Relaxed structures from a DFT study of an ordered alloy with Pb on 1 of 16 Mo sites in Mo (Im-3m); neutral Mo15Pb cell of symmetry Pm-3m, in tension along [100]

They can include metastable forms, forms that only their symmetry keeps from distorting, and reference structures, such as a clean host or a free molecule. Many lattices were held, and may come from another functional.

The crystal with its guest (Mo15Pb), relaxed in r2SCAN with the lattice free:
{"group": "Pm-3m", "cell": {"a": 6.358}, "sites": [["Mo", "1b", 0.5, 0.5, 0.5], ["Mo", "3c", 0, 0.5, 0.5], ["Mo", "3d", 0, 0, 0.5], ["Mo", "8g", 0.2566, 0.2566, 0.2566], ["Pb", "1a", 0, 0, 0]]}

The crystal with its guest (Mo15Pb), relaxed in r2SCAN with its tensile strain held at 1% and its other strains free:
{"group": "P4/mmm", "cell": {"a": 6.339, "c": 6.421}, "sites": [["Mo", "1b", 0, 0, 0.5], ["Mo", "1c", 0.5, 0.5, 0], ["Mo", "1d", 0.5, 0.5, 0.5], ["Mo", "2e", 0, 0.5, 0.5], ["Mo", "2f", 0, 0.5, 0], ["Mo", "8r", 0.2565, 0.2565, 0.257], ["Pb", "1a", 0, 0, 0]]}

The crystal with its guest (Mo15Pb), relaxed in r2SCAN with its tensile strain held at 2.5% and its other strains free:
{"group": "P4/mmm", "cell": {"a": 6.311, "c": 6.517}, "sites": [["Mo", "1b", 0, 0, 0.5], ["Mo", "1c", 0.5, 0.5, 0], ["Mo", "1d", 0.5, 0.5, 0.5], ["Mo", "2e", 0, 0.5, 0.5], ["Mo", "2f", 0, 0.5, 0], ["Mo", "8r", 0.2562, 0.2562, 0.2577], ["Pb", "1a", 0, 0, 0]]}

The crystal with its guest (Mo15Pb), relaxed in r2SCAN with its tensile strain held at 5% and its other strains free:
{"group": "P4/mmm", "cell": {"a": 6.267, "c": 6.676}, "sites": [["Mo", "1b", 0, 0, 0.5], ["Mo", "1c", 0.5, 0.5, 0], ["Mo", "1d", 0.5, 0.5, 0.5], ["Mo", "2e", 0, 0.5, 0.5], ["Mo", "2f", 0, 0.5, 0], ["Mo", "8r", 0.2556, 0.2556, 0.259], ["Pb", "1a", 0, 0, 0]]}

The crystal with its guest (Mo15Pb), relaxed in r2SCAN with its tensile strain held at 7.5% and its other strains free:
{"group": "P4/mmm", "cell": {"a": 6.221, "c": 6.835}, "sites": [["Mo", "1b", 0, 0, 0.5], ["Mo", "1c", 0.5, 0.5, 0], ["Mo", "1d", 0.5, 0.5, 0.5], ["Mo", "2e", 0, 0.5, 0.5], ["Mo", "2f", 0, 0.5, 0], ["Mo", "8r", 0.255, 0.255, 0.2606], ["Pb", "1a", 0, 0, 0]]}

The crystal with its guest (Mo15Pb), relaxed in r2SCAN with its tensile strain held at 10% and its other strains free:
{"group": "P4/mmm", "cell": {"a": 6.171, "c": 6.994}, "sites": [["Mo", "1b", 0, 0, 0.5], ["Mo", "1c", 0.5, 0.5, 0], ["Mo", "1d", 0.5, 0.5, 0.5], ["Mo", "2e", 0, 0.5, 0.5], ["Mo", "2f", 0, 0.5, 0], ["Mo", "8r", 0.2544, 0.2544, 0.2622], ["Pb", "1a", 0, 0, 0]]}

The crystal with its guest (Mo15Pb), relaxed in r2SCAN with its tensile strain held at 15% and its other strains free:
{"group": "P4/mmm", "cell": {"a": 6.058, "c": 7.312}, "sites": [["Mo", "1b", 0, 0, 0.5], ["Mo", "1c", 0.5, 0.5, 0], ["Mo", "1d", 0.5, 0.5, 0.5], ["Mo", "2e", 0, 0.5, 0.5], ["Mo", "2f", 0, 0.5, 0], ["Mo", "8r", 0.253, 0.253, 0.2661], ["Pb", "1a", 0, 0, 0]]}

The crystal with its guest (Mo15Pb), relaxed in r2SCAN with its tensile strain held at 17.5% and its other strains free:
{"group": "P4/mmm", "cell": {"a": 5.998, "c": 7.47}, "sites": [["Mo", "1b", 0, 0, 0.5], ["Mo", "1c", 0.5, 0.5, 0], ["Mo", "1d", 0.5, 0.5, 0.5], ["Mo", "2e", 0, 0.5, 0.5], ["Mo", "2f", 0, 0.5, 0], ["Mo", "8r", 0.2527, 0.2527, 0.2675], ["Pb", "1a", 0, 0, 0]]}

The crystal with its guest (Mo15Pb), relaxed in r2SCAN with its tensile strain held at 12.5% and its other strains free:
{"group": "P4/mmm", "cell": {"a": 6.116, "c": 7.153}, "sites": [["Mo", "1b", 0, 0, 0.5], ["Mo", "1c", 0.5, 0.5, 0], ["Mo", "1d", 0.5, 0.5, 0.5], ["Mo", "2e", 0, 0.5, 0.5], ["Mo", "2f", 0, 0.5, 0], ["Mo", "8r", 0.2536, 0.2536, 0.2642], ["Pb", "1a", 0, 0, 0]]}

The crystal with its guest (Mo15Pb), relaxed in PBEsol with the lattice free:
{"group": "Pm-3m", "cell": {"a": 6.316}, "sites": [["Mo", "1b", 0.5, 0.5, 0.5], ["Mo", "3c", 0, 0.5, 0.5], ["Mo", "3d", 0, 0, 0.5], ["Mo", "8g", 0.2567, 0.2567, 0.2567], ["Pb", "1a", 0, 0, 0]]}

The crystal with its guest (Mo15Pb), relaxed in PBEsol with its tensile strain held at 1% and its other strains free:
{"group": "P4/mmm", "cell": {"a": 6.297, "c": 6.379}, "sites": [["Mo", "1b", 0, 0, 0.5], ["Mo", "1c", 0.5, 0.5, 0], ["Mo", "1d", 0.5, 0.5, 0.5], ["Mo", "2e", 0, 0.5, 0.5], ["Mo", "2f", 0, 0.5, 0], ["Mo", "8r", 0.2565, 0.2565, 0.2571], ["Pb", "1a", 0, 0, 0]]}

The crystal with its guest (Mo15Pb), relaxed in PBEsol with its tensile strain held at 2.5% and its other strains free:
{"group": "P4/mmm", "cell": {"a": 6.268, "c": 6.474}, "sites": [["Mo", "1b", 0, 0, 0.5], ["Mo", "1c", 0.5, 0.5, 0], ["Mo", "1d", 0.5, 0.5, 0.5], ["Mo", "2e", 0, 0.5, 0.5], ["Mo", "2f", 0, 0.5, 0], ["Mo", "8r", 0.2563, 0.2563, 0.2578], ["Pb", "1a", 0, 0, 0]]}

The crystal with its guest (Mo15Pb), relaxed in PBEsol with its tensile strain held at 5% and its other strains free:
{"group": "P4/mmm", "cell": {"a": 6.222, "c": 6.632}, "sites": [["Mo", "1b", 0, 0, 0.5], ["Mo", "1c", 0.5, 0.5, 0], ["Mo", "1d", 0.5, 0.5, 0.5], ["Mo", "2e", 0, 0.5, 0.5], ["Mo", "2f", 0, 0.5, 0], ["Mo", "8r", 0.2556, 0.2556, 0.2592], ["Pb", "1a", 0, 0, 0]]}

The crystal with its guest (Mo15Pb), relaxed in PBEsol with its tensile strain held at 7.5% and its other strains free:
{"group": "P4/mmm", "cell": {"a": 6.174, "c": 6.79}, "sites": [["Mo", "1b", 0, 0, 0.5], ["Mo", "1c", 0.5, 0.5, 0], ["Mo", "1d", 0.5, 0.5, 0.5], ["Mo", "2e", 0, 0.5, 0.5], ["Mo", "2f", 0, 0.5, 0], ["Mo", "8r", 0.255, 0.255, 0.2607], ["Pb", "1a", 0, 0, 0]]}

The crystal with its guest (Mo15Pb), relaxed in PBEsol with its tensile strain held at 10% and its other strains free:
{"group": "P4/mmm", "cell": {"a": 6.123, "c": 6.948}, "sites": [["Mo", "1b", 0, 0, 0.5], ["Mo", "1c", 0.5, 0.5, 0], ["Mo", "1d", 0.5, 0.5, 0.5], ["Mo", "2e", 0, 0.5, 0.5], ["Mo", "2f", 0, 0.5, 0], ["Mo", "8r", 0.2543, 0.2543, 0.2624], ["Pb", "1a", 0, 0, 0]]}

The crystal with its guest (Mo15Pb), relaxed in PBEsol with its tensile strain held at 15% and its other strains free:
{"group": "P4/mmm", "cell": {"a": 6.008, "c": 7.263}, "sites": [["Mo", "1b", 0, 0, 0.5], ["Mo", "1c", 0.5, 0.5, 0], ["Mo", "1d", 0.5, 0.5, 0.5], ["Mo", "2e", 0, 0.5, 0.5], ["Mo", "2f", 0, 0.5, 0], ["Mo", "8r", 0.2531, 0.2531, 0.2663], ["Pb", "1a", 0, 0, 0]]}

The crystal with its guest (Mo15Pb), relaxed in PBEsol with its tensile strain held at 12.5% and its other strains free:
{"group": "P4/mmm", "cell": {"a": 6.066, "c": 7.106}, "sites": [["Mo", "1b", 0, 0, 0.5], ["Mo", "1c", 0.5, 0.5, 0], ["Mo", "1d", 0.5, 0.5, 0.5], ["Mo", "2e", 0, 0.5, 0.5], ["Mo", "2f", 0, 0.5, 0], ["Mo", "8r", 0.2535, 0.2535, 0.2645], ["Pb", "1a", 0, 0, 0]]}

The crystal with its guest (Mo15Pb), relaxed in RPBE with the lattice free:
{"group": "Pm-3m", "cell": {"a": 6.411}, "sites": [["Mo", "1b", 0.5, 0.5, 0.5], ["Mo", "3c", 0, 0.5, 0.5], ["Mo", "3d", 0, 0, 0.5], ["Mo", "8g", 0.2569, 0.2569, 0.2569], ["Pb", "1a", 0, 0, 0]]}

The crystal with its guest (Mo15Pb), relaxed in RPBE with its tensile strain held at 1% and its other strains free:
{"group": "P4/mmm", "cell": {"a": 6.391, "c": 6.475}, "sites": [["Mo", "1b", 0, 0, 0.5], ["Mo", "1c", 0.5, 0.5, 0], ["Mo", "1d", 0.5, 0.5, 0.5], ["Mo", "2e", 0, 0.5, 0.5], ["Mo", "2f", 0, 0.5, 0], ["Mo", "8r", 0.2567, 0.2567, 0.2573], ["Pb", "1a", 0, 0, 0]]}

The crystal with its guest (Mo15Pb), relaxed in RPBE with its tensile strain held at 2.5% and its other strains free:
{"group": "P4/mmm", "cell": {"a": 6.363, "c": 6.571}, "sites": [["Mo", "1b", 0, 0, 0.5], ["Mo", "1c", 0.5, 0.5, 0], ["Mo", "1d", 0.5, 0.5, 0.5], ["Mo", "2e", 0, 0.5, 0.5], ["Mo", "2f", 0, 0.5, 0], ["Mo", "8r", 0.2565, 0.2565, 0.258], ["Pb", "1a", 0, 0, 0]]}

The crystal with its guest (Mo15Pb), relaxed in RPBE with its tensile strain held at 5% and its other strains free:
{"group": "P4/mmm", "cell": {"a": 6.317, "c": 6.731}, "sites": [["Mo", "1b", 0, 0, 0.5], ["Mo", "1c", 0.5, 0.5, 0], ["Mo", "1d", 0.5, 0.5, 0.5], ["Mo", "2e", 0, 0.5, 0.5], ["Mo", "2f", 0, 0.5, 0], ["Mo", "8r", 0.2559, 0.2559, 0.2594], ["Pb", "1a", 0, 0, 0]]}

The crystal with its guest (Mo15Pb), relaxed in RPBE with its tensile strain held at 7.5% and its other strains free:
{"group": "P4/mmm", "cell": {"a": 6.269, "c": 6.891}, "sites": [["Mo", "1b", 0, 0, 0.5], ["Mo", "1c", 0.5, 0.5, 0], ["Mo", "1d", 0.5, 0.5, 0.5], ["Mo", "2e", 0, 0.5, 0.5], ["Mo", "2f", 0, 0.5, 0], ["Mo", "8r", 0.2552, 0.2552, 0.261], ["Pb", "1a", 0, 0, 0]]}

The crystal with its guest (Mo15Pb), relaxed in RPBE with its tensile strain held at 10% and its other strains free:
{"group": "P4/mmm", "cell": {"a": 6.218, "c": 7.052}, "sites": [["Mo", "1b", 0, 0, 0.5], ["Mo", "1c", 0.5, 0.5, 0], ["Mo", "1d", 0.5, 0.5, 0.5], ["Mo", "2e", 0, 0.5, 0.5], ["Mo", "2f", 0, 0.5, 0], ["Mo", "8r", 0.2545, 0.2545, 0.2629], ["Pb", "1a", 0, 0, 0]]}

The crystal with its guest (Mo15Pb), relaxed in RPBE with its tensile strain held at 15% and its other strains free:
{"group": "P4/mmm", "cell": {"a": 6.104, "c": 7.372}, "sites": [["Mo", "1b", 0, 0, 0.5], ["Mo", "1c", 0.5, 0.5, 0], ["Mo", "1d", 0.5, 0.5, 0.5], ["Mo", "2e", 0, 0.5, 0.5], ["Mo", "2f", 0, 0.5, 0], ["Mo", "8r", 0.2533, 0.2533, 0.2671], ["Pb", "1a", 0, 0, 0]]}

The crystal with its guest (Mo15Pb), relaxed in RPBE with its tensile strain held at 12.5% and its other strains free:
{"group": "P4/mmm", "cell": {"a": 6.162, "c": 7.212}, "sites": [["Mo", "1b", 0, 0, 0.5], ["Mo", "1c", 0.5, 0.5, 0], ["Mo", "1d", 0.5, 0.5, 0.5], ["Mo", "2e", 0, 0.5, 0.5], ["Mo", "2f", 0, 0.5, 0], ["Mo", "8r", 0.2538, 0.2538, 0.2652], ["Pb", "1a", 0, 0, 0]]}
